{"compound": "PtPd₄Bi", "system": "thin (010)-oriented layer, film thickness ~8 Å, plane indexed on the ordered lattice, Au replacing the outermost Pd atoms", "method": "GGA-PBEsol", "work function [eV]": 5.17}
{"compound": "GdOCl", "space_group": "P4/nmm", "method": "PBEsol+D3(BJ)+U", "largest spin moment on one atom [μB]": 6.851}
{"compound": "SrRhGa", "space_group": "P4/nmm", "method": "LDA", "calculated band gap [eV]": 0.00}
{"compound": "Ca₂CuZn₄Si₃", "space_group": "C222", "system": "Sb replacing Si (Sb(Si)) (4-fold site), 1 out of 9", "method": "BEEF-vdW", "density of states within about 0.4 eV of the Fermi level [states/eV per atom]": 0.270}
{"compound": "ScHfZr₂N", "space_group": "P2/m", "system": "Sn replacing Zr (Sn(Zr)), 1 out of 12", "method": "HISS", "density of states within about 0.4 eV of the Fermi level [states/eV per atom]": 0.595}
{"compound": "W2Mo2P5As3", "space_group": "Cm", "system": "neutral Mo-on-W antisite (next to 3 As and 4 P), 36-atom cell, from the pure elements", "method": "GGA-PBEsol", "defect formation energy [eV]": -0.53}
{"compound": "Y₃AuZn₂", "space_group": "P3̄m1", "system": "(112̄0) surface, d_slab = 7.5 Å", "method": "HSE06", "calculated band gap [eV]": 0.00}
{"compound": "MgHfAs₂", "system": "thin (112̄0)-oriented layer, film thickness ~8 Å, plane indexed on the ordered lattice, Bi replacing the outermost As atoms", "method": "GGA-PBEsol", "mean distance to the nearest neighbour [Å]": 2.702, "height between the outermost atoms [Å]": 7.253, "distance from a replaced site to the nearest atom of the rest of the film [Å]": 2.900}
{"compound": "La6In2Sb", "space_group": "P-62m", "system": "(10-10) surface, 7.5 Å film", "method": "LDA", "remark": "doubtful: it includes the strain energy of another functional's geometry", "surface energy [J/m2]": 0.99}
{"compound": "MgCN₂", "space_group": "P6₃/mmc", "method": "PET-OMAD-S (machine-learned potential)", "volume [Å³/atom]": 10.8}
{"compound": "Pt₂Cu₄Al₉", "space_group": "R3", "method": "r²SCAN+SOC", "density of states within about 0.4 eV of the Fermi level [states/eV per atom]": 0.219}
{"compound": "MgCdZnTe₃", "space_group": "Cm", "system": "(010) surface, d_slab = 8.9 Å", "method": "HSE06", "surface energy [J/m2]": 0.27}
{"compound": "Rb₂LiLuCl₆", "space_group": "Fm3̄m", "system": "S replacing Cl (S(Cl)), 1 out of 24", "method": "BEEF-vdW", "net spin moment of the cell [μB]": 0.999, "largest spin moment on one atom [μB]": 0.488}
{"compound": "Lu₂S₂Te", "space_group": "Immm", "system": "(010) surface, d_slab = 5.2 Å", "method": "r²SCAN", "electron affinity [eV]": 3.07}
{"compound": "SrTiF₆", "space_group": "Fm3̄m", "system": "vanadium replacing Ti, 1 out of 4", "method": "HSE06", "calculated gap between filled and empty levels [eV]": 3.331, "net spin moment of the cell [μB]": 1, "largest spin moment on one atom [μB]": 0.956}
{"compound": "CoNi₄", "space_group": "I4/m", "system": "(001) surface, d_slab = 5.2 Å", "method": "r²SCAN+rVV10", "calculated band gap [eV]": 0.00}